Calculated properties

Calculations on a bromine-on-selenium substitution (site 1 of 2) in LaIr4Se8 (#166) (substitution level 1/16) with TPSS yield a density of states N(E) averaged over approximately E_F ± 0.4 eV of 0.292 states/eV per atom.

Calculations on an iron-on-tantalum substitution in Ba2TaNbO6 (#225) (substitution level 1/4) with SCAN+rVV10 (remark: doubtful) yield a density of states N(E) averaged over approximately E_F ± 0.4 eV of 0.254 states/eV per atom and a net μ_spin per cell of 3.278 μ_B.

Calculations on Sb substituting for Si in V3Mo3Si2 (R32) (1 in 8) with HSE06 yield a density of states N(E) averaged over approximately E_F ± 0.4 eV of 0.338 states/eV per atom.

Calculations on a neutral sulfur-site vacancy in TiPt2S2Se4 (#164) (cell size N_atoms = 36) with GFN1-xTB (tight binding) (remark: doubtful: it relaxed to a cell whose proportions differ from the given one's by over 8%) yield a density of states N(E) averaged over approximately E_F ± 0.4 eV of 1.021 states/eV per atom.

With vdW-DF2, we obtain for a mercury-on-gallium substitution in Ti3Ga2O (#213) (substitution level 1/8) a density of states N(E) averaged over approximately E_F ± 0.4 eV of 0.571 states/eV per atom.

With r²SCAN, we obtain for an indium-on-tin substitution in NiCuSn2 (#164) (substitution level 1/18) a density of states N(E) averaged over approximately E_F ± 0.4 eV of 0.388 states/eV per atom.

Calculations on a neutral rhodium-site vacancy in La3Rh2In3 (#2) (cell size N_atoms = 32) with HSE06 yield a density of states N(E) averaged over approximately E_F ± 0.4 eV of 0.478 states/eV per atom.

With HISS, we obtain for a neutral Si-on-Ni antisite in Hf4NiSi (P4/mcc) (24-atom cell) a density of states N(E) averaged over approximately E_F ± 0.4 eV of 0.610 states/eV per atom.

Calculations on a neutral In vacancy (12-fold site) in Pd5In6 (C2/m) (33-atom cell) with r2SCAN+D3(BJ)-ATM yield a density of states N(E) averaged over approximately E_F ± 0.4 eV of 0.355 states/eV per atom.

Calculations on Rh5PdSe8 (F222) with r²SCAN yield a density of states N(E) averaged over approximately E_F ± 0.4 eV of 0.504 states/eV per atom.

Calculations on Sc4Sn3 (#220) with SCAN (remark: doubtful: the average over energy may be far from the value at the Fermi level itself, and can even change the other way) yield a density of states N(E) averaged over approximately E_F ± 0.4 eV of 0.620 states/eV per atom.

With HSE06, we obtain for a lead-on-aluminum substitution (3-fold site) in IrAl3 (#194) (4.17% Pb-doped) a density of states N(E) averaged over approximately E_F ± 0.4 eV of 0.127 states/eV per atom.

With rev-vdW-DF2, we obtain for TiNi5As (#123) a density of states N(E) averaged over approximately E_F ± 0.4 eV of 0.522 states/eV per atom.

With PBEsol, we obtain for Li substituting for Fe (8-fold site) in Fe5Si3 (P63/mcm) (5% Li) a density of states N(E) averaged over approximately E_F ± 0.4 eV of 0.901 states/eV per atom, a spin polarisation near the Fermi level of -23.81 %, a net μ_spin per cell of 24.75 μ_B and a maximum spin magnetic moment on a single atom of 1.641 μ_B.

With r²SCAN, we obtain for B substituting for C (next to 4 Si) in WSi2C3 (P3m1) (1 in 12) a density of states N(E) averaged over approximately E_F ± 0.4 eV of 0.260 states/eV per atom.

Calculations on Ta substituting for Ir in CrIr3 (Pm-3m) (1 in 24) with r²SCAN yield a density of states N(E) averaged over approximately E_F ± 0.4 eV of 0.708 states/eV per atom, a spin polarisation near the Fermi level of 30.78 %, a net μ_spin per cell of 12.52 μ_B and a maximum spin magnetic moment on a single atom of 2.494 μ_B.

Calculations on TiNbCSn (#187) with vdW-DF-cx yield a density of states N(E) averaged over approximately E_F ± 0.4 eV of 0.534 states/eV per atom.

Calculations on Pb substituting for Sn in Sc4Ru2GaSn (R-3m) (1 in 4) with HSE06 yield a density of states N(E) averaged over approximately E_F ± 0.4 eV of 0.400 states/eV per atom.

With LDA, we obtain for a neutral phosphorus-site vacancy (7-fold site) in U2Ni12P7 (#174) (cell size N_atoms = 42) a density of states N(E) averaged over approximately E_F ± 0.4 eV of 1.063 states/eV per atom, a spin polarisation near the Fermi level of 27.98 %, a net μ_spin per cell of 7.03 μ_B and a maximum spin magnetic moment on a single atom of 1.370 μ_B.

Calculations on La2Rh4AgAs3 (#21) with v2-sregTM yield a density of states N(E) averaged over approximately E_F ± 0.4 eV of 0.560 states/eV per atom.

Calculations on a neutral iridium-site vacancy (next to 12 Ir) in Ir2Rh (#123) (cell size N_atoms = 54) with HSE06 yield a density of states N(E) averaged over approximately E_F ± 0.4 eV of 0.818 states/eV per atom.

Calculations on Ni substituting for Pd in Pd2AgSn (Fm-3m) (6.25% Ni) with MS-PBEl yield a density of states N(E) averaged over approximately E_F ± 0.4 eV of 0.378 states/eV per atom.

Calculations on Ta4W3Ir (#47) with optB86b-vdW yield a density of states N(E) averaged over approximately E_F ± 0.4 eV of 0.529 states/eV per atom.

Calculations on In4NAs2Sb (R3m) with LDA yield a density of states N(E) averaged over approximately E_F ± 0.4 eV of 0.138 states/eV per atom.

With MS0, we obtain for a hafnium-on-titanium substitution in TiCoNi2Al4 (#123) (substitution level 1/4) a density of states N(E) averaged over approximately E_F ± 0.4 eV of 0.515 states/eV per atom.

Calculations on In substituting for Si (next to 1 Si and 3 Sn) in Si2GeSn (R-3m) (1 in 16) with MS-B86bl yield a density of states N(E) averaged over approximately E_F ± 0.4 eV of 0.085 states/eV per atom.

Calculations on Mg substituting for Ag (site 1 of 2) in Pt3Ag4 (R3) (1 in 16) with HSE06 yield a density of states N(E) averaged over approximately E_F ± 0.4 eV of 0.357 states/eV per atom.

With r2SCAN+D3(BJ)-ATM, we obtain for LaHf2Zn9 (R-3m) a density of states N(E) averaged over approximately E_F ± 0.4 eV of 0.616 states/eV per atom.

With PBEsol, we obtain for neutral nickel on the platinum site in FeCoPtNi (#119) (cell size N_atoms = 32) a density of states N(E) averaged over approximately E_F ± 0.4 eV of 0.993 states/eV per atom, a spin polarisation near the Fermi level of -46.22 %, a net μ_spin per cell of 44.13 μ_B and a maximum spin magnetic moment on a single atom of 2.874 μ_B.

With HISS, we obtain for a neutral barium-site vacancy in Ba2Ga3Sn5 (#115) (cell size N_atoms = 30) a density of states N(E) averaged over approximately E_F ± 0.4 eV of 0.333 states/eV per atom.

With HSE12s, we obtain for a neutral selenium-site vacancy in Ag5Se (#189) (cell size N_atoms = 36) a density of states N(E) averaged over approximately E_F ± 0.4 eV of 0.165 states/eV per atom.

With LDA, we obtain for an indium-on-zinc substitution (8-fold site) in Ir2AuZn3 (#12) (substitution level 1/12) a density of states N(E) averaged over approximately E_F ± 0.4 eV of 0.253 states/eV per atom.